compound & space group & functional & calculated electronic band gap [eV] \\
\hline
barium lanthanum rhenium oxide (BaLa$_{2}$Re$_{4}$O$_{12}$) & Amm2 & HSE & 2.28 \\